crystal; symmetry; method; remark; highest optical phonon frequency at Γ [cm^-1]
Cs3PO2S2; Imm2; PET-MAD-S 1.6 (machine-learned potential); without LO-TO splitting; 1073